First-principles data

crystal & system & functional & remark & result \\
\hline
bare α-Al2O3(1-102) & etch step *Al + *OH + HF(g) → *Al-F + H2O(g) (HF turning OH into H2O; once the site has reacted with 1 HF), 1.22 nm² cell & r2SCAN+rVV10 & - & highest occupied level of the slab relative to the vacuum level before reaction -6.79 eV; lowest unoccupied level of the slab relative to the vacuum level before reaction -2.07 eV; dipole change Δμ per cell along the outward surface normal (TS minus starting surface) -0.09 e Å \\
α-cristobalite SiO2(101) with a single-silanol surface concentration of 4.9 × 10¹⁴ cm⁻² & reaction B-O-H* + InMe3 → B-O-InMe2* + CH4 (next cycle's ligand exchange; following O-H* + BCl3 → O-BCl2* + HCl and then O-BCl2* + H2O → O-BCl(OH)* + HCl and then O-BCl(OH)* + H2O → O-B(OH)2* + HCl; the grafted B is bonded to one O of the surface), 1.63 nm² supercell & r2SCAN+rVV10 & other bonds change too & energy of the slab's highest occupied state with respect to vacuum after reaction and desorption of any gaseous byproduct -6.78 eV; slab LUMO energy relative to vacuum after the reaction step (any gaseous product removed) -1.41 eV; Δμz per cell (z outward, surface after the step minus surface before, any gaseous product removed) 0.14 e Å \\
H-terminated Ge(100)-(2×1) (one H per dimer atom) & etch step (*Ge)GeBr3 → *GeBr + GeBr2(g) (GeBr2 leaving; once the site has reacted with 2 HBr), 1.28 nm² surface cell & r2SCAN+rVV10 & its k-points omit Γ, so the gap may be too wide; may include the relief of strain in an etched pit & slab HOMO energy vs. vacuum after reaction, with any gas-phase product removed -5.13 eV; lowest unoccupied energy level of the slab relative to vacuum after the reaction step and removal of any gaseous product -3.64 eV \\
bare wurtzite ZnO(10-10) & reaction NH3 → NH2* + H* (dissociative adsorption), 1.34 nm² supercell & r2SCAN+rVV10 & - & highest occupied level of the slab relative to the vacuum level before the reaction -5.91 eV; slab LUMO energy relative to vacuum before the reaction step -4.68 eV; outward dipole change Δμ per cell (TS − initial surface) 0.21 e Å \\